DFT results

Formula	Case	Functional	Remark	Outward translational energy of desorbed SiF2O (estimated, 18.81 eV recoil) [eV]
α-quartz SiO2(0001) with 9.7 F per nm²	recoil ejection of SiF2 from the surface, 1.44 nm² cell, 0 K, initial velocity along the outward normal given to the whole SiF2 unit, which is anchored by 2 Si-O bonds and whose Si sits 1.29 Å below the top atom	r²SCAN molecular dynamics	not checked against measurements	0.74